[r²SCAN+rVV10, at 0 K, by one route] monoclinic terbium oxyhydroxide: spontaneous polarisation = 0.0 μC/cm²
[r²SCAN+rVV10, at 0 K, by one route] CsBeCl3 in Amm2, No. 38: spontaneous polarisation = 35.3 μC/cm²
[r²SCAN+rVV10, at 0 K, by one route] KHTeO3 in P21: spontaneous polarisation = 46.5 μC/cm²
[r²SCAN+rVV10, at 0 K, by one route] Mg3MnSe4 in P-43m: spontaneous polarisation = 0.0 μC/cm²
[r²SCAN+rVV10, at 0 K, by one route] RbNa2Nb3O9 in P3c1, No. 158: spontaneous polarisation = 50.9 μC/cm²
[vdW-DF-cx, at 0 K, by one route] Tm2GeI2 in R-3m, No. 166: spontaneous polarisation = 0.0 μC/cm²
[r²SCAN, at 0 K, by one route] Mg2GaNbO6 in R3, No. 146: spontaneous polarisation = 92.2 μC/cm²
[vdW-DF3-opt2, at 0 K, by one route] PbGe2S3 in Cmc21, No. 36: spontaneous polarisation = 62.3 μC/cm²
[r²SCAN+rVV10, at 0 K, by one route] Sb2O3 in Cc: spontaneous polarisation = 54.5 μC/cm²
[r²SCAN, at 0 K, by one route] NaLiMg2Cl6 in R3, No. 146: spontaneous polarisation = 20.7 μC/cm²
[r²SCAN, at 0 K, by one route] LiSbSiO5 in Cc, No. 9: spontaneous polarisation = 5.1 μC/cm²
[r²SCAN+rVV10, at 0 K, by one route] Ge2P2S6 in Pc, No. 7: spontaneous polarisation = 45.6 μC/cm²
[r²SCAN+rVV10, at 0 K, by one route] potassium hexahydroxoplumbate(IV) in R-3, No. 148: spontaneous polarisation = 0.0 μC/cm²
[r²SCAN, at 0 K, by one route] Ge3F8 in C2/m, No. 12: spontaneous polarisation = 0.0 μC/cm²
[r²SCAN+rVV10, at 0 K, by one route] SbAsO3 in Pna21: spontaneous polarisation = 65.3 μC/cm²
[r²SCAN+rVV10, at 0 K, by one route] CaSn2F6 in Fmm2, No. 42: spontaneous polarisation = 59.3 μC/cm²